Computed values

## methylated a-SiO2 representing SiOCH, with surface densities of 2.8 nm⁻² for Si-CH3 and 1.4 nm⁻² for OH, reaction Ru(tmm)(CO)3 → Ru(tmm)(CO)2* + CO (Ru(tmm)(CO)3 = tricarbonyl(trimethylenemethane)ruthenium) at a full inhibitor layer of butyl(dimethylamino)dimethylsilane (bound by SiMe2(nBu)(NMe2) + H* → SiC6H15* + C2H7N; 0.7 per nm²), 1.45 nm² cell, gas at 10 Pa
transition-state theory on HSE06-D3(BJ)//r2SCAN+rVV10 results
remark: not checked against measurements; from a constrained structure, not a true saddle; one patch of a glass that a learned potential made; the slab may have a lower form; with estimated vibrations
log10 of the net rate per site in s⁻¹, ignoring competing reactions (150 °C): -17.9
log10 of the net rate per site in s⁻¹, ignoring competing reactions (250 °C): -14.5
log10 of the net rate per site in s⁻¹, ignoring competing reactions (350 °C): -12.2